Computed values

formula & symmetry & case & method & remark & result \\
\hline
amorphous In-Ga-Zn oxide (In:Ga:Zn = 3:2:1) & - & Ga atom (neighbours O at 1.83, 1.83, 1.84 and 1.88 Å; nearest metal Ga at 2.91 Å), defect-free, quenched sample 3 & LAK ΔSCF on r2SCAN geometries & not checked against measurements; a learned potential made the glass & Ga 2p core-level binding energy shift relative to the Ga average in the defect-free film -0.05 eV \\
W_Zn-doped Zn2SnO4 (P4122) at 3.12% Zn-site occupancy, 7.7×10²⁰ cm⁻³ & - & periodically repeated neutral dopants, site with 6 O neighbors and point symmetry 2, r2SCAN lattice constants of the pristine host, no SOC & LAK on r2SCAN geometries & not checked against measurements & centroid of the minority-spin W d resonance in the conduction band, measured from the valence band maximum 5.70 eV; E_min − E_VBM of the minority-spin W d level in the conduction band 5.28 eV; highest energy of the minority-spin W d-like states in the conduction band above the top of the valence band 6.07 eV; occupancy of the minority-spin W d resonance in the conduction band 0.0 %; share on W of the minority-spin W d level in the conduction band 38 % \\
SiC & P6_3mc, No. 186 & knocked-on carbon atom, 4H, one of the inequivalent sites, 4 bonds to Si, 192-atom cell, T = 0 K, recoil ~3° off [10-10], 59° off the vector to a bonded neighbor, impact parameter b = 0.7 Å for Si lying 3.5 Å ahead & r2SCAN molecular dynamics & not checked against measurements; from the kinematics of one head-on collision with a free atom & E_min of H ions to transfer Ed (any surviving defect) 109 eV; E_min of He ions to transfer Ed (any surviving defect) 41.5 eV; E_min of B ions to transfer Ed (any surviving defect) 31.2 eV; E_min of F ions to transfer Ed (any surviving defect) 32.8 eV; E_min of Ar ions to transfer Ed (any surviving defect) 43.7 eV; E_min of As ions to transfer Ed (any surviving defect) 65.3 eV \\
alpha-quartz SiO2 & - & Sn–H complex (Sn_{Si}–H_{i}), most stable configuration of each charge state & DFT (r2SCAN) & depends on the cell's size; not checked against measurements & charge-state -1 relaxation volume, Fermi level pinned to the valence band edge 44.9 Å3; relaxation volume in charge state -1 with the Fermi level at the conduction band minimum 30.0 Å3; gradient of formation energy against tensile biaxial strain, (001) plane, charge -1, p-type limit (EF at VBM) -178 meV/%; rate of change of the formation energy with uniaxial-stress tensile strain along [100], q = -1, Fermi energy at the valence band edge, lowest value over orientations -107 meV/%; formation energy change per unit tensile strain under [100] uniaxial stress, highest value over orientations, q = -1, EF at the valence band maximum -20 meV/% \\
wurtzite GaN & - & B–Sc complex (B_{Ga}–Sc_{Ga}), charge 0, atom: B with 4 N at 1.61 to 1.74 Å, part of the defect & HSE06 ΔSCF on r2SCAN geometries & such values missed their lab check, which had only other elements & B 1s binding energy minus that of boron substituting for gallium in charge state 0 -0.06 eV \\
cluster of 4 Nb atoms on the bare GaAs(110) surface & - & most stable structure located, not reacted with the substrate & DFT-PBEsol & the same calculation in r2SCAN+rVV10 missed its lab check; a much lower form counts as reacted only by a slightly stretched bond; a larger cell may hold a lower, longer shape; rests on an intact structure that is metastable against reacting with the surface; the flat form isn't level & average adatom–adatom binding energy per atom of the cluster, isolated-adatom reference (positive = attractive) 1.05 eV; energy per metal atom referenced to the bulk phase of the metal 1.48 eV; fragmentation energy into adsorbed clusters of 2 and 2 atoms 1.62 eV \\
surface reaction CO2* → CO* + O* over Si-terminated Mo3Si(110) with a preadsorbed CO density of 3.0 per nm² & - & cell cross-section 1.35 nm^2 & r2SCAN+rVV10//rev-vdW-DF2 & not checked against measurements & reaction energy E_rxn, non-interacting separate adsorbates -1.05 eV \\
Si–H bond-breaking reaction of SiH(SiH3)2–H, a cluster model for Si, with F⁻(aq) & - & with 6 extra explicit water molecules and 1 M etchant, via an associative route & ωB97M-V/C-PCM//B3LYP-D4 & this method missed its lab check; the change with temperature is unreliable & base-10 logarithm of the per-bond Eyring rate in s⁻¹ at 80 °C and an etchant concentration of 1 mol L⁻¹ -4.6 \\